DFT results

At the GGA-PBEsol level, intermetallic Cu2SnBi (P3m1) (remark: doubtful) shows an energy relative to the P-3m1 order with 50% unlike pairs of -1.063 meV/atom.